First-principles data

We ran DD-RSH-CAM on an interstitial Ti atom (Ti_i) in 2H-tungsten(IV) sulfide and found that its nearest-neighbour Ti–S distance, charge state +2 is 2.49 Å, its nearest-neighbour Ti–S distance, charge state +1 is 2.48 Å and its nearest-neighbour Ti–S distance, charge state 0 is 2.47 Å.